{"compound": "monoclinic lead zirconate titanate 50/50", "space_group": "Cm, No. 8", "system": "-4.5% biaxial strain in the (010) plane, other dimensions held", "method": "DFT (PBEsol)", "remark": "without LO-TO splitting", "highest Γ-point phonon frequency [cm^-1]": 850}